Simulation summary

At the HSE06 level, ZrO2:Al,W (12.5 and 6.25 cat%, respectively) in the monoclinic P21/c phase (stress-free, one quasi-random Zr26Al4W2O64 cell) shows a mean static dielectric constant at fixed strain of 21.6, a lowest eigenvalue of the clamped static dielectric tensor of 16.2, an intermediate principal low-frequency dielectric constant at constant strain, ionic plus electronic of 20.6 and a largest principal low-frequency dielectric constant, clamped (fixed strain) of 27.9.
According to binary-encounter-Bethe (BEB) theory on Hartree-Fock orbitals with an ωB97M-V threshold, gaseous WH3 (name: tungsten trihydride) (remark: not checked against measurements; Hartree-Fock's electronic state may differ from DFT's) has an electron-impact ionisation rate coefficient for Maxwellian electrons at kT = 2 eV of 3e-16 m³/s, an electron-impact ionisation rate coefficient for Maxwellian electrons at kT = 3 eV of 2.2e-15 m³/s, an electron-impact ionisation rate coefficient for Maxwellian electrons at kT = 5 eV of 1.3e-14 m³/s and an electron-impact ionisation rate coefficient for Maxwellian electrons at kT = 10 eV of 6e-14 m³/s.
According to r2SCAN, Tl-substituted Si (Fd-3m, dopant site fraction 3.12%, dopant density 1.5×10²¹ cm⁻³) (periodically repeated neutral dopants, lattice constants fixed at the undoped r2SCAN values, no SOC) (remark: not checked against measurements) has a band-unfolding weight on the Fermi surface of 59 %, a Tl contribution to the band at the Fermi level of 14 % and a projection of the pristine host band onto the atom the dopant replaces, at the Fermi surface of 3.1 %.
According to B2GP-PLYP-D3(BJ)//ωB97X-D3(BJ), the gas-phase dissociation SnH3(NMe2) → SnH3 + NMe2 (remark: not checked against measurements) has a bond strength (BDE, 0 K) of 2.59 eV.